DFT results

With vdW-DF-C09, we obtain for Cr1 S4 Sb3 Se4 [C2/m] a density of electronic states g(E) within roughly 0.4 eV on either side of the Fermi level of 0.309 states/eV per atom, a near-E$_F$ spin polarization of -3.94 % and a largest single-site spin moment (m$_{max}$) of 2.324 Bohr magnetons.

Calculations on the (001) surface of LaIrGe2 [Cmcm] (4.4 Å film) with HSE yield a calculated band-gap energy of 0.00 eV.